We ran vdW-DF-cx on Ag₅Cd₂ [No. 2] and found that its density of states N(E) averaged over approximately E_F ± 0.2 eV is 0.289 states/eV per atom.

We ran MS-PBEl on PbZn4S3Te2 [I4/mmm] and found that its density of states N(E) averaged over approximately E_F ± 0.2 eV is 0.224 states/eV per atom.

We ran vdW-DF-C09 on SnZn₄Se₅ [No. 139] (at 10 GPa) and found that its density of states N(E) averaged over approximately E_F ± 0.2 eV is 0.181 states/eV per atom.

When YSb [Pm-3m] (on the lattice of LaSb) is calculated with r²SCAN, the density of states N(E) averaged over approximately E_F ± 0.2 eV is 0.559 states/eV per atom.